Q: What does r2SCAN+rVV10 give for IrPdPt (#129)?
A: The hyperbolic window width ΔE is 0.00 eV, the CIELAB chroma is 2, the CIE 1976 lightness (L*) is 90, the CIELAB red–green component is 1, the yellowness (b*) is 2 and the minimum plasma energy over polarizations is 4.83 eV.

Task: estimate the r2SCAN+rVV10 result for the (0001) surface plane of SnTa₂O₆ (#162).
Answer: ionisation energy 5.5 eV

Task: estimate the a learned potential, quasi-harmonic to first order, on a structure that the potential relaxed and DFT didn't result for La₄Mo₆O₁₉ (#197).
Answer: coefficient of linear thermal expansion parallel to c at 300 K (machine learning force field) 9.0 ppm/K

Task: estimate the PBEsol result for Ta₃Ge (#86).
Answer: G-modulus 82 GPa and modulus of elasticity 219 GPa

Q: What does r2SCAN give for RbSrBi (#62)?
A: The fully quasi-harmonic mean linear thermal expansivity at T = 300 K computed with r2SCAN is 21.9 ppm/K, the proportion of the positive part of the thermal expansion coefficient α at 300 K cancelled by phonons with Grüneisen parameter γ < 0, from the r2SCAN functional is 0.00 % and the adiabatic temperature rise per unit pressure at 300 K from r2SCAN is 19.2 K/GPa.

Q: What does DD-RSH-CAM give for TiSiO₄ (#36)?
A: The offset of the lowest direct gap above the band gap calculated with DD-RSH-CAM is 0.20 eV.

Q: What does r2SCAN give for YNiBeB (#63)?
A: The heat of formation is -0.4 eV per atom.

Q: What does r2SCAN give for Cu₇O₈ (#71)?
A: The heat of formation is -0.7 eV per atom.